First-principles data

At the PBEsol on HSE06 geometries level, interstitial N in wurtzite ZnO (P63mc) (charge +2, spin 1/2, about Cs symmetry, nucleus: Zn with 3 O at 1.92 to 1.93 Å, 2.92 Å from the atom with the most spin, mean of 2 alike) (remark: this charge is never the stable one) shows a ⁶⁷Zn electric quadrupole coupling e²qQ/h of 41.5 MHz and a spin density integrated over the atom's Voronoi cell of 0.008 electrons. At the r2SCAN on HSE06 geometries level, the Va_O–Va_In pair in monoclinic InGaZnO4 (#10) (Ga and Zn ordered in rows, charge 0, spin 1/2, on the In site with 6 O at a mean 2.19 Å and the O site with 3 In and 1 Zn at a mean 2.12 Å, about Cs symmetry, nucleus: Zn with 5 O at 1.97 to 2.20 Å, 2.02 Å from the atom with the most spin) shows a ⁶⁷Zn electric quadrupole coupling e²qQ/h of -10.9 MHz and a spin density integrated over the atom's Voronoi cell of 0.025 electrons.